Compound, Space group, Case, Method, Result
Fe5GaAl2, I4/mmm, (321) surface, DFT-r2SCAN, specific surface energy 1.85 J/m^2
tetragonal CsRbSc2O4, No. 129, -, r2SCAN+rVV10, incompressibility 60 GPa